First-principles data

## cesium potassium molybdenum sulfide CsKMo2S6 [P1]
r2SCAN results
volume: 28.5 Å³/atom